orthorhombic La5NiTe2 (Pbam, orthorhombic)
functional: r²SCAN
average volume per atom: 30.9 A^3/atom

BaCrS2 (P4/nmm), Al substituting for Cr, 1 in 8
functional: r²SCAN
remark: doubtful: the moment doesn't fit the electron count, so bands are partly filled on this k-mesh
total spin moment per cell: 3.669 μB
largest local magnetic moment (spin contribution): 3.524 μB

trigonal Mg2Zn6S5Se3 (P3m1, trigonal), Hg substituting for Zn (HgZn) (site 3 of 6), 1-in-18 replacement
functional: HSE06
remark: doubtful: it includes the strain energy of another functional's geometry
energy of substitution: 1.32 eV

tetragonal Ru2ZnO6 (P42/mnm, tetragonal), Ir substituting for Ru (IrRu), 1-in-8 replacement
functional: LDA
remark: doubtful: it includes the strain energy of another functional's geometry
energy of substitution: 0.65 eV

orthorhombic Ti2Si3 (Fmmm, orthorhombic)
functional: PBEsol
N(E) within ~0.4 eV of E_F: 0.352 states/eV per atom

CuAgHPS4 (P1)
functional: HSE06
computed band gap: 2.83 eV

monoclinic CdZnSiO4 (P2/m, monoclinic)
functional: WC
computed band gap: 1.44 eV

monoclinic V2MnBr6 (C2/m, monoclinic), atomically thin sheet, 1-layer slab
functional: PBEsol+DMFT
remark: not the ground state
computed band gap: 3.08 eV

tetragonal NbZnGa(100) (P4/nmm, tetragonal), slab thickness = 3.7 Å
functional: PET-OMAD-S (machine-learned potential)
surface energy γ: 1.84 J/m²

SrNiCu2Ga4 (R-3m), (10-10) surface, 3.6 Å film
functional: AM05
N(E) within ~0.2 eV of E_F: 0.458 states/eV per atom

trigonal H2Cd2O3 (P-3m1, trigonal), atomically thin sheet, 2L
functional: G0W0+BSE
binding energy of the lowest Q = 0 exciton: 0.600 eV
lowest optically allowed excitonic transition energy: 1.590 eV

monoclinic CsRbAg2HfSe4 (P2, monoclinic), neutral Hf antisite on the Ag site (HfAg) (site 2 of 2), cell size N_atoms = 36
functional: r²SCAN
total spin moment per cell: 1 μB
largest local magnetic moment (spin contribution): 0.207 μB

tetragonal Be2Zn3SSe4 (I-4m2, tetragonal), neutral Zn antisite on the S site (ZnS), cell size N_atoms = 50
functional: DD-r2SCANH
computed gap between the highest occupied and lowest unoccupied levels: 1.696 eV
total spin moment per cell: 2 μB
largest local magnetic moment (spin contribution): 0.221 μB

tetragonal ZrIr4Sn6(001) (I-42m, tetragonal), slab thickness = 9.6 Å
functional: SOGGA
computed band gap: 0.00 eV

rhombohedral CdIn4As4Se (R3m, rhombohedral), Ge substituting for As (GeAs) (site 1 of 4), 1-in-16 replacement
functional: PET-OMat-S (machine-learned potential)
energy of substitution: 1.27 eV

tetragonal La2Ni4GeSi3 (P-4m2, tetragonal), neutral Si vacancy (VSi) (4-fold site), cell size N_atoms = 30
functional: r²SCAN
average outward breathing displacement of the defect's nearest neighbours: 0.122 Å
maximum displacement of a host atom from its unrelaxed position: 0.128 Å